Computed values

formula, system, theory, remark, result
bare TiN(100), "Mo(CO)6 adsorbed on a full inhibitor layer of butylamine (bound by BuNH2 → C4H10N* + ½ H2; 5.6 per nm²), 1.78 nm² cell, gas at 10 Pa", transition-state theory on rev-vdW-DF2//r²SCAN+rVV10, not checked against measurements; its electronic state is in doubt; with estimated vibrations, "log10 of the equilibrium fractional coverage by the intact molecule at 250 °C, ignoring reactions -10.9"
"β-Si3N4(0001) with 6.0 OH and 6.0 NH per nm², carrying the product of O-H* + Mo(MeCp)(CO)2(NO) → O-Mo(CO)2(NO)* + MeCpH", "H2 adsorbed, 1.50 nm² cell, gas at 10 Pa", transition-state theory on r²SCAN+rVV10, not checked against measurements; the precursor's own reaction is doubtful; the slab has a lower form, "log10 of the equilibrium fractional coverage by the intact molecule at 250 °C, ignoring reactions -8.6"
molybdenum (110) surface with an ordered (2×1) oxygen adlayer in three-fold hollows at half-monolayer coverage, "tricarbonyl(trimethylenemethane)ruthenium adsorbed on a full inhibitor layer of butanethiol (bound by BuSH → C4H9S* + ½ H2; 5.0 per nm²), 10 Pa gas pressure, 1.82 nm² cell", transition-state theory on r²SCAN+rVV10, not checked against measurements; with estimated vibrations, "log10 of the equilibrium fractional coverage by the intact molecule at 250 °C, ignoring reactions -9.1"
clean (0001) surface of ruthenium, "tricarbonyl(trimethylenemethane)ruthenium adsorbed on a full inhibitor layer of imidazole (bound by imidazole → C3H3N2* + ½ H2; 4.4 per nm²), less one molecule per cell,, 10 Pa gas pressure, 1.57 nm² cell", transition-state theory on r²SCAN+rVV10, not checked against measurements; with estimated vibrations, "log10 of the equilibrium fractional coverage by the intact molecule at 250 °C, ignoring reactions -6.6"
amorphous HfO2 surface with an OH density of 6.7 nm⁻², "HfI4 adsorbed on a full inhibitor layer of (dimethylamino)trimethylsilane (bound by SiMe3(NMe2) + H* → SiC3H9* + C2H7N; 2.5 per nm²), 10 Pa gas pressure, 1.19 nm² cell", transition-state theory on rev-vdW-DF2//r²SCAN+rVV10, not checked against measurements; one patch of a glass that a learned potential made; with estimated vibrations, "log10 of the equilibrium fractional coverage by the intact molecule at 250 °C, ignoring reactions -9.0"
(101)-oriented α-cristobalite SiO2 capped with 4.9 NH2 per nm² of surface, "Mo(CO)6 adsorbed, 10 Pa gas pressure, 1.63 nm² cell", transition-state theory on r²SCAN+rVV10, "not checked against measurements; the slab has a lower form; the surface is metastable, as it has a lower form", "log10 of the equilibrium fractional coverage by the intact molecule at 250 °C, ignoring reactions -8.6"
"Ru(chd)(CO)2*-decorated amorphous Al2O3 (7.2 OH per nm²), made by Ru(chd)(CO)3 → Ru(chd)(CO)2* + CO", "H2 adsorbed, 10 Pa gas pressure, 1.11 nm² cell", transition-state theory on HSE06-D3(BJ)//r²SCAN+rVV10, not checked against measurements; one patch of a glass that a learned potential made; the slab has a lower form, "log10 of the equilibrium fractional coverage by the intact molecule at 250 °C, ignoring reactions -7.7"
amorphous Ta2O5 surface with an OH density of 4.7 nm⁻², "MoCl5 adsorbed on a full inhibitor layer of trimethoxy(propyl)silane (bound by Si(nPr)(OMe)3 + H* → SiC5H13O2* + CH4O; 1.6 per nm²), 10 Pa gas pressure, 1.27 nm² cell", transition-state theory on HSE06-D3(BJ)//r²SCAN+rVV10, not checked against measurements; one patch of a glass that a learned potential made; the slab has a lower form; with estimated vibrations, "log10 of the equilibrium fractional coverage by the intact molecule at 400 °C, ignoring reactions -4.0"
dimerized Si(100)-(2×1) slab bearing one NH2 per dimer along one side of the row and one H per dimer along the other, "HfCl4 adsorbed on a full inhibitor layer of butanethiol (bound by BuSH + NH2* → C4H9S* + NH3; 3.4 per nm²), less one molecule per cell,, 10 Pa gas pressure, 1.18 nm² cell", transition-state theory on HSE06-D3(BJ)//r²SCAN+rVV10, not checked against measurements; with estimated vibrations, "log10 of the equilibrium fractional coverage by the intact molecule at 250 °C, ignoring reactions 0.0"
"amorphous TiO2 with an OH density of 4.1 per nm², holding the product of O-H* + MoO2Br2 → O-MoO2Br* + HBr", "H2 adsorbed, 10 Pa gas pressure, 1.46 nm² cell", transition-state theory on HSE06-D3(BJ)//r²SCAN+rVV10, not checked against measurements; one patch of a glass that a learned potential made; the precursor's own reaction is doubtful, "log10 of the equilibrium fractional coverage by the intact molecule at 250 °C, ignoring reactions -7.0"
tungsten (110) surface with an ordered (2×1) oxygen adlayer in three-fold hollows at half-monolayer coverage, "tricarbonyl(trimethylenemethane)ruthenium adsorbed on a full inhibitor layer of aniline (bound by aniline → C6H6N* + ½ H2; 3.5 per nm²), 10 Pa gas pressure, 1.70 nm² cell", transition-state theory on rev-vdW-DF2//r²SCAN+rVV10, not checked against measurements; with estimated vibrations, "log10 of the equilibrium fractional coverage by the intact molecule at 250 °C, ignoring reactions -10.9"
"Si0.5Ge0.5(100) surface with each dimer's Si bearing OH and its Ge bearing H, on alternate sides of the dimer row", "HfCl4 adsorbed, 10 Pa gas pressure, 1.22 nm² cell", transition-state theory on optB88-vdW//r²SCAN+rVV10, not checked against measurements; one random arrangement of the alloy, "log10 of the equilibrium fractional coverage by the intact molecule at 250 °C, ignoring reactions -2.4"
bare W-terminated (0001) surface of WC, "tetrakis(ethylmethylamido)hafnium adsorbed, 10 Pa gas pressure, 0.88 nm² cell", transition-state theory on rev-vdW-DF2//r²SCAN+rVV10, "not checked against measurements; a lower, reacted state exists; crowded by its periodic images", "log10 of the equilibrium fractional coverage by the intact molecule at 250 °C, ignoring reactions 0.0"
"clean c-TaN(100), distorted", "tetrakis(dimethylamido)hafnium adsorbed, 10 Pa gas pressure, 1.54 nm² cell", transition-state theory on optB88-vdW//r²SCAN+rVV10, not checked against measurements; a structure isn't fully relaxed; includes a rearrangement of the surface; its electronic state is in doubt; the ideal slab's distortion is peculiar to this cell, "log10 of the equilibrium fractional coverage by the intact molecule at 250 °C, ignoring reactions 0.0"
clean (111) surface of copper, "HfCl4 adsorbed on a full inhibitor layer of benzoic acid (bound by PhCOOH → C7H5O2* + ½ H2; 5.4 per nm²), 10 Pa gas pressure, 1.48 nm² cell", transition-state theory on r²SCAN+rVV10, not checked against measurements; with estimated vibrations, "log10 of the equilibrium fractional coverage by the intact molecule at 250 °C, ignoring reactions -9.7"
"wz-CoO(0001) with 5.7 bridging OH nm⁻², as a model of the native oxide on cobalt", "bis(ethylcyclopentadienyl)ruthenium adsorbed on a full inhibitor layer of (dimethylamino)trimethylsilane (bound by SiMe3(NMe2) + H* → SiC3H9* + C2H7N; 2.8 per nm²), less one molecule per cell,, 10 Pa gas pressure, 1.40 nm² cell", transition-state theory on optB88-vdW//r²SCAN+rVV10, not checked against measurements; this method nearly closes the oxide's gap; with estimated vibrations, "log10 of the equilibrium fractional coverage by the intact molecule at 250 °C, ignoring reactions -3.8"